Calculated properties

- TlReS4 (I41/amd, No. 141), at 1 GPa: DFT-PBE dilatation ΔV/V -6.033 %
- MoReTe4 (P-6m2, No. 187), at 3 GPa: rVV10 dilatation ΔV/V -6.533 %
- Ga2BAs3 (P3m1), at 1 GPa: DFT (r2SCAN) dilatation ΔV/V -1.129 %
- NaZn2 (P6/mmm, No. 191), at 8 GPa: DFT-PBEsol dilatation ΔV/V -14.43 %
- ordered InP0.125As0.875 (I-42m, No. 121), at 1 GPa: DFT-PBEsol dilatation ΔV/V -1.658 %
- NiSi3P4 (I-42m, No. 121), at 6 GPa: DFT-PBE dilatation ΔV/V -4.995 %
- MgCd2S3 (P63mc, No. 186), at 3 GPa: DFT (r2SCAN) dilatation ΔV/V -4.401 %
- AlGa (P4/mmm), at 4 GPa: DFT-PBE dilatation ΔV/V -5.348 %
- Ni3Cu3Sn2 (R-3m, No. 166), at 7.5 GPa: DFT-PBE dilatation ΔV/V -4.750 %
- Mo2PS2 (R-3m, No. 166), at 1.5 GPa: PBE+D3(BJ) dilatation ΔV/V -1.897 %
- AlB5N5P (P3m1, No. 156), at 6 GPa: PBE+D3(BJ) dilatation ΔV/V -14.17 %
- ordered W0.5Mo0.5O3 (I4/mmm, No. 139), at 5 GPa: DFT-PBEsol dilatation ΔV/V -2.063 %
- AgCu2Sn (R3m, No. 160), at 8 GPa: DFT (r2SCAN) dilatation ΔV/V -6.030 %
- Y2InGaSe6 (P-6m2), at 6 GPa: DFT-PBEsol dilatation ΔV/V -7.675 %
- ordered Sc0.25In0.25Al0.5N (P3m1, No. 156), at 1.5 GPa: DFT-PBEsol dilatation ΔV/V -0.890 %
- Sr3SiSe (P3m1, No. 156), at 1 GPa: DFT-PBE dilatation ΔV/V -5.053 %